inverse spinel MgIn2O4 (Imma), Pb_In center (6-fold site), site fraction 1/8
functional: HSE06 hybrid DFT
remark: doubtful: it includes the strain energy of another functional's geometry
substitution energy: 3.1 eV

monoclinic As1 In6 P5 (Pm), Te_P center (site 2 of 5), site fraction 1/10
functional: TPSS
remark: doubtful: it includes the strain energy of another functional's geometry
substitution energy: 0.6 eV

trigonal Al3 Ir1 Pd2 Y3 (P31m), Au_Pd center, site fraction 1/6
functional: r2SCAN meta-GGA
substitution energy: 0.1 eV

trigonal Al9 Cu1 Ni2 Pt3 (P3m1), Ga_Pt center (site 1 of 3), site fraction 1/9
functional: DFT (PBEsol)
substitution energy: 2.7 eV

hexagonal Ba5 Ga5 Si1 (P-6m2), Sn_Si center, site fraction 1/4
functional: DFT (PBEsol)
substitution energy: -1.1 eV

cubic Ba2 Cr1 O6 Zr1 (Fm-3m), Nb_Cr center, site fraction 1/4
functional: DFT (PBEsol)
substitution energy: -3.6 eV

tetragonal Ba1 Pt4 Si4 (I4/m), Cs_Ba center, site fraction 1/4
functional: r²SCAN+SOC
remark: doubtful: it includes the strain energy of another functional's geometry
substitution energy: 1.9 eV

triclinic Cd5 S1 Se1 Te3 (P1), Ga_Cd center (next to 1 S, 2 Se and 1 Te), site fraction 1/15
functional: DFT-LDA
remark: doubtful: it includes the strain energy of another functional's geometry
substitution energy: 0.8 eV

TiCu2Ga (Fm-3m), Zn substituting for Cu, 1 in 16
functional: mBEEF
remark: doubtful: it includes the strain energy of another functional's geometry
substitution energy: 0.5 eV

Ge-III, Cd_Ge center (site 1 of 2), site fraction 1/48
functional: HSE06 hybrid DFT
substitution energy: 1.7 eV

thortveitite-type In2Ge2O7 (C2/m), Co_In center, site fraction 1/6
functional: r2SCAN meta-GGA
remark: doubtful: the cell isn't fully relaxed
substitution energy: 2.5 eV

tetragonal C1 In2 Ni6 (P4/mmm), Cl_C center, site fraction 1/4
functional: PET-OMat-S (machine-learned potential)
substitution energy: 1.3 eV

Ti2WNb2C5 (R3m), Sn substituting for Nb (site 2 of 2), 1 in 8
functional: DFT (PBEsol)
substitution energy: 5.8 eV

trigonal Hg2 Mg1 Te6 Zn3 (P3m1), Cd_Hg center (site 2 of 2), site fraction 1/8
functional: optB88-vdW
remark: doubtful: it includes the strain energy of another functional's geometry
substitution energy: -0.7 eV

tetragonal Al1 As3 Ga2 (I-4m2), Ge_Ga center, -1.2% biaxial strain in the (001) plane, 1/10 doping
functional: SCAN
remark: doubtful: it includes the strain energy of another functional's geometry
substitution energy: 1.7 eV

Cu3Zn (Pm-3m), Ni substituting for Cu, 1 in 24
functional: BEEF-vdW
remark: doubtful: it includes the strain energy of another functional's geometry
substitution energy: -0.1 eV